First-principles data

Formula, Space group, Case, Theory, Remark, Surface energy [J/m²], measured
(100)-oriented C4 Ru1 Sc3 surface, Immm, t_film = 8.2 Å, DFT (LDA), doubtful: it includes the strain energy of another functional's geometry, 2.64, -
niggliite (PtSn), -, "(10-10) slab, t_film = 10.7 Å", WC, doubtful: it includes the strain energy of another functional's geometry, 1.08, -
(100)-oriented MnP-type PtSi surface, -, t_film = 5.6 Å, DFT (PBEsol), -, 1.74, -
(001)-oriented theta-Al2O3 surface, -, t_film = 22.0 Å, PET-OMAD-S (machine-learned potential), -, 1.67, Al2O3 (phase not stated): mean surface energy = 0.905 J/m² (face)
(110)-oriented Co3 Pd2 surface, I4/mmm, t_film = 5.5 Å, MEAM (force field), -, 2.17, -
(001)-oriented Co3 Cu2 surface, Immm, t_film = 12.1 Å, DFT (LDA), -, 3.29, -
CsCrS2, R-3m, "(11-20) surface, 5.5 Å film", PET-OMat-S (machine-learned potential), -, 0.24, -
(001)-oriented γ-LiAlO2 surface, -, t_film = 9.4 Å, LAK, doubtful: it includes the strain energy of another functional's geometry, 1.83, -
(101)-oriented Cu1 Ir2 surface, I4/mcm, t_film = 8.8 Å, PET-MAD-S 1.6 (machine-learned potential), -, 1.55, -
(11-20)-oriented hcp Ni surface, -, t_film = 6.2 Å, PET-OMat-S (machine-learned potential), -, 2.38, Ni (Fm-3m): mean surface energy = 2.28 J/m²
CoNiGeSi, Pmc21, "(010) surface, 17.5 Å film", DFT (LDA), doubtful: it includes the strain energy of another functional's geometry, 2.33, -
(100)-oriented O1 Rb1 surface, Immm, t_film = 4.2 Å, SevenNet-l3i5 (machine-learned potential), -, 0.26, -